First-principles data

compound  symmetry  method  result
LaTh3As4  Cmmm, no. 65  r2SCAN+rVV10  bare Drude plasma energy 4.62 eV; unscreened plasma energy (minimum over polarisation directions) 4.57 eV; lowest volume plasmon energy Ep 1.49 eV; width of the transparency window above the plasmon 0.00 eV; solar absorptance αs (opaque) 56 %; T_lum (film thickness 10 nm) 60 %
MgHf  Pmmn, no. 59  DFT-r2SCAN  bare Drude plasma energy 2.57 eV; unscreened plasma energy (minimum over polarisation directions) 1.68 eV; lowest volume plasmon energy Ep 14.17 eV; plasmonic FOM (−Re ε/Im ε) at 633 nm 0.18; solar absorptance αs (opaque) 38 %; T_lum (film thickness 10 nm) 19 %
LaPt4Sn2  I4/mcm, no. 140  DFT-r2SCAN  bare Drude plasma energy 3.93 eV; unscreened plasma energy (minimum over polarisation directions) 3.63 eV; lowest volume plasmon energy Ep 11.47 eV; solar absorptance αs (opaque) 47 %; T_lum (film thickness 10 nm) 22 %; spectral extent of optical hyperbolicity 0.00 eV
SrAcPd2  Amm2, no. 38  DFT-r2SCAN  bare Drude plasma energy 4.04 eV; unscreened plasma energy (minimum over polarisation directions) 3.67 eV; lowest volume plasmon energy Ep 6.57 eV; plasmonic FOM (−Re ε/Im ε) at 633 nm 0.03; solar absorptance αs (opaque) 48 %; T_lum (film thickness 10 nm) 36 %
Sr2Rh4AgSb3  P-4m2  DFT-r2SCAN  bare Drude plasma energy 3.35 eV; unscreened plasma energy (minimum over polarisation directions) 3.01 eV; lowest volume plasmon energy Ep 13.24 eV; plasmonic FOM (−Re ε/Im ε) at 633 nm 0.09; solar absorptance αs (opaque) 44 %; T_lum (film thickness 10 nm) 34 %
Hf4PdZn  Cmmm  DFT-r2SCAN  bare Drude plasma energy 2.98 eV; unscreened plasma energy (minimum over polarisation directions) 2.88 eV; lowest volume plasmon energy Ep 15.93 eV; solar absorptance αs (opaque) 43 %; T_lum (film thickness 10 nm) 22 %; spectral extent of optical hyperbolicity 0.00 eV
CuAl5  P4/mmm, no. 123  DFT-r2SCAN  bare Drude plasma energy 9.88 eV; unscreened plasma energy (minimum over polarisation directions) 8.89 eV; lowest volume plasmon energy Ep 16.26 eV; plasmonic FOM (−Re ε/Im ε) at 633 nm 0.79; solar absorptance αs (opaque) 13 %; T_lum (film thickness 10 nm) 8 %
CoNi2PdN  P4/mmm, no. 123  DFT-r2SCAN  bare Drude plasma energy 3.60 eV; unscreened plasma energy (minimum over polarisation directions) 3.49 eV; plasmonic FOM (−Re ε/Im ε) at 633 nm 0.18; solar absorptance αs (opaque) 44 %; T_lum (film thickness 10 nm) 33 %; spectral extent of optical hyperbolicity 0.00 eV
YAu  Pnma, no. 62  DFT-r2SCAN  bare Drude plasma energy 3.13 eV; unscreened plasma energy (minimum over polarisation directions) 2.79 eV; lowest volume plasmon energy Ep 12.24 eV; plasmonic FOM (−Re ε/Im ε) at 633 nm 0.41; solar absorptance αs (opaque) 41 %; T_lum (film thickness 10 nm) 37 %
Ti3CP  Cmcm, no. 63  DFT-r2SCAN  bare Drude plasma energy 3.12 eV; unscreened plasma energy (minimum over polarisation directions) 2.41 eV; lowest volume plasmon energy Ep 20.51 eV; solar absorptance αs (opaque) 46 %; T_lum (film thickness 10 nm) 26 %; spectral extent of optical hyperbolicity 0.00 eV
SrHg2  Imma, no. 74  DFT-r2SCAN  bare Drude plasma energy 4.06 eV; unscreened plasma energy (minimum over polarisation directions) 3.84 eV; lowest volume plasmon energy Ep 2.26 eV; width of the transparency window above the plasmon 0.00 eV; plasmonic FOM (−Re ε/Im ε) at 633 nm 0.54; solar absorptance αs (opaque) 38 %
YCuGa2  Cmcm, no. 63  DFT-r2SCAN  bare Drude plasma energy 5.54 eV; unscreened plasma energy (minimum over polarisation directions) 5.03 eV; lowest volume plasmon energy Ep 13.96 eV; plasmonic FOM (−Re ε/Im ε) at 633 nm 0.17; solar absorptance αs (opaque) 40 %; T_lum (film thickness 10 nm) 35 %